First-principles data

Calculations on the rhodium interstitial in wurtzite GaN (charge +2, spin 1/2, about Cs symmetry, nucleus: Ga with 4 N at 1.82 to 2.11 Å and 1 Rh at 2.30 Å, 2.3 Å from the atom with the most spin, mean of 2 alike) with HSE06 hybrid DFT yield a C_Q(⁶⁹Ga) of -66.6 MHz, an asymmetry parameter η of 0.32, a N↑ − N↓ in the atom's Voronoi cell of -0.004 electrons, a local s-channel spin population (PAW-sphere projection) of -0.002 electrons and an integrated p spin density inside the atomic PAW sphere of -0.002 electrons.

Calculations on B-for-Si substitution at the commensurate tetragonal MoSi2(110)/β-Si3N4(0001) interface (solute on an Si site 1.3 Å from the interface, one per 0.53 nm², 3:1 cell match, 29.9° rotation, Si3N4 strain 3.1% and 2.8%) with r2SCAN meta-GGA (remark: not checked against measurements; an idealized interface, with no sites tried inside the Si3N4; the solute relaxes over 1 Å off that site) yield a solute binding energy relative to a substitutional site in bulk MoSi2, negative if bound of -0.27 eV.